- NbP (niobium phosphide) (I41md), freestanding 0.67-nm-thick (100)-oriented thin film, thickness: 4 atomic layers, top-side adsorbate: ordered N at 2.6 atoms/nm², temperature: 300 K, transport direction: [001]: PBEsol + non-self-consistent spin-orbit coupling on rescaled r2SCAN geometries (remark: not checked against measurements; functionals differ widely on its moments) width-normalised ballistic conductance for a chemical potential shift of -0.2 eV 1.11 G₀/nm, width-normalised ballistic conductance for a chemical potential shift of -0.1 eV 1.56 G₀/nm, width-normalised ballistic conductance for a chemical potential shift of +0.1 eV 2.20 G₀/nm, width-normalised ballistic conductance for a chemical potential shift of +0.2 eV 1.99 G₀/nm
- reaction Ti(C6H6)2* → Ti(cyclo[CCHCHCHCHCH])(C6H6)* + H* on Si/Ti-terminated Ti5Si3(0001): harmonic transition-state theory on RPBE//rev-vdW-DF2 (remark: the program warned about an electronic state) 200 °C forward rate constant, log10(k/s⁻¹) 10.7, 300 °C forward rate constant, log10(k/s⁻¹) 11.1, 400 °C forward rate constant, log10(k/s⁻¹) 11.4, common logarithm of the rate constant of the back reaction in s⁻¹ per site, at 300 °C and unit coverages -6.5, common logarithm of the reaction probability per molecule striking the surface from the gas at 300 °C -3.4
- CH3CH2OH(ads) → CH3CH2O(ads) + H(ads) on Ir(111) at a CH2CHCH2 precoverage of 2.9 nm⁻², supercell area of 1.03 nm²: harmonic transition-state theory on rev-vdW-DF2 (remark: this method missed its lab check on clean surfaces' barriers) 200 °C forward rate constant, log10(k/s⁻¹) 6.7, 300 °C forward rate constant, log10(k/s⁻¹) 7.5, 400 °C forward rate constant, log10(k/s⁻¹) 8.1
- amorphous In-Ga mixed oxide with a molar In-to-Ga ratio of 2:1, O atom (bonded to 3 In and 1 Ga; 3.66 Å from the defect) at interstitial H (charge +1; as a hydroxyl; nearest metals In at 2.3 Å, In at 2.6 Å, In at 2.7 Å, In at 2.7 Å and Ga at 3.0 Å): LAK on r2SCAN geometries (remark: such values missed their lab check; a learned potential made the glass; the sign means little, as η is near 1) ¹⁷O quadrupolar coupling constant C_Q -2.90 MHz